DFT results

* GeSi$_3$O$_8$ (space group P321, trigonal): DFT-PBEsol ΔE vs. P3 order 0.058 meV per atom